First-principles data

When monoclinic PbSe2O5 (P2_1/c, #14) (-1.5% strain applied along the [010] axis) is calculated with r2SCAN+rVV10, the electron effective mass m* is 1.64 mₑ. When Zn5S4Se (I-4m2) (+2.4% biaxial strain in the (001) plane, other dimensions held) is calculated with mBJ, the electron effective mass m* is 0.25 mₑ. When trigonal PbZnSeTe (P3m1, #156) is calculated with PBEsol, the electron effective mass m* is 0.35 mₑ. When monoclinic Pb8S3Se5 (Pm, #6) ((001) biaxial strain, ε = -1.6%) is calculated with rev-vdW-DF2 (remark: doubtful: the gap is so narrow that the bands may be inverted), the electron effective mass m* is 0.19 mₑ. We ran PBE on orthorhombic SnSiO4 (Fmmm, #69) and found that its electron effective mass m* is 0.53 mₑ. When rhombohedral MgZn6Se7 (R3m, #160) is calculated with PBE, the electron effective mass m* is 0.10 mₑ. We ran PBE on monoclinic SnGeSi2O8 (Pm, #6) (at a pressure of 2.5 GPa) and found that its electron effective mass m* is 0.32 mₑ. When monoclinic PbCa3O4 (C2/m, #12) is calculated with PBE, the electron effective mass m* is 1.51 mₑ. We ran PBEsol on rhombohedral B2CS (R3m, #160) (at a pressure of 3 GPa) and found that its electron effective mass m* is 0.35 mₑ. When orthorhombic WMoS4 (Pmma, #51) (at a pressure of 3 GPa) is calculated with optB88-vdW, the electron effective mass m* is 0.56 mₑ. We ran GFN1-xTB (tight binding) on orthorhombic W3MoSe8 (Imm2, #44) (+1% biaxial (001) strain at constant perpendicular cell length) (remark: doubtful) and found that its electron effective mass m* is 0.85 mₑ. When monoclinic AuSbMo2O8 (P2, #3) is calculated with PBEsol, the electron effective mass m* is 1.43 mₑ. We ran GFN1-xTB (tight binding) on monoclinic WMoS2Se2 (Pm, #6) (remark: doubtful) and found that its electron effective mass m* is 0.96 mₑ. When cubic BaSnO3 (Pm-3m, #221) (-0.5% strain applied along the [001] axis) is calculated with PBE, the electron effective mass m* is 0.12 mₑ. In the lab, BaSnO3 (cubic perovskite, Pm-3m) shows an electron mass of 0.19 m_e (film, 1.6e+19 carriers per cm³, n-type, at or below this carrier density). We ran PBE on Ga5AlAs6 (C222) (-1% biaxial strain in the (001) plane) and found that its electron effective mass m* is 0.03 mₑ. We ran PBEsol on PbCdSe2 (Cm) and found that its electron effective mass m* is 0.20 mₑ. When Sn2Pb6Se5Te3 (Pm) is calculated with rVV10 (remark: doubtful: the gap is so narrow that the bands may be inverted), the electron effective mass m* is 0.13 mₑ. We ran revTPSS on orthorhombic SnSi3O8 (Cmmm, #65) and found that its electron effective mass m* is 0.32 mₑ. When orthorhombic Zn5S3SeTe (Imm2, #44) is calculated with WC, the electron effective mass m* is 0.13 mₑ. When hexagonal SbF5 (P6_3/mmc, #194) is calculated with r2SCAN+D3(BJ), the electron effective mass m* is 0.77 mₑ. When rhombohedral Cu3TeS3Cl (R3m, #160) (+1% biaxial (11-20) strain at constant perpendicular cell length) is calculated with LDA, the electron effective mass m* is 0.33 mₑ. We ran LDA on trigonal Al2PAs (P3m1, #156) and found that its electron effective mass m* is 0.31 mₑ. When monoclinic MgPbGe2N4 (Cm, #8) (at a pressure of 2 GPa) is calculated with rev-vdW-DF2, the electron effective mass m* is 0.56 mₑ. When orthorhombic WMo3Te8 (Imm2, #44) is calculated with rev-vdW-DF2 (remark: doubtful: the k-points may have missed a band edge, or a crossing of bands), the electron effective mass m* is 0.48 mₑ. We ran r²SCAN on La2LuAlO6 (C2/m) (-3.6% uniaxial strain along [010], other dimensions held) and found that its electron effective mass m* is 1.10 mₑ. We ran RPBE on trigonal In2O3 (P3_121, #152) ((11-20) biaxial strain, ε = -0.5%) and found that its electron effective mass m* is 0.13 mₑ. In the lab, unstrained In2O3 (cubic, Ia-3) shows an electron mass of 0.3 m_e. When La3Ti2N3O4 (I-4m2) is calculated with r²SCAN, the electron effective mass m* is 0.48 mₑ. When HfZr3Se8 (P-4m2) is calculated with r2SCAN+rVV10, the electron effective mass m* is 0.54 mₑ. We ran AM05 on monoclinic GeHfO4 (P2_1, #4) and found that its electron effective mass m* is 0.77 mₑ. When rhombohedral InAlO3 (R32, #155) ((0001) biaxial strain, ε = +1%) is calculated with PBE+D3(BJ), the electron effective mass m* is 0.26 mₑ. We ran LDA on trigonal Al8Se7S (P3m1, #156) and found that its electron effective mass m* is 0.60 mₑ. We ran PBEsol on orthorhombic SnWO5 (Pmn2_1, #31) and found that its electron effective mass m* is 0.64 mₑ.